We ran LDA on CuPRh (#189) (remark: doubtful: it includes the strain energy of another functional's geometry) and found that its enthalpy of formation is -0.25 eV atom⁻¹.
We ran RPBE on BaCaO6Zr2 (#6) (remark: doubtful: it includes the strain energy of another functional's geometry) and found that its enthalpy of formation is -3.15 eV atom⁻¹.
We ran r²SCAN on As5In8P3 (#6) (Pm order with 50% unlike pairs) and found that its enthalpy of formation is -0.38 eV atom⁻¹.
When half-Heusler BiLiMg (#216) is calculated with GGA-PBEsol, the enthalpy of formation is -0.42 eV atom⁻¹.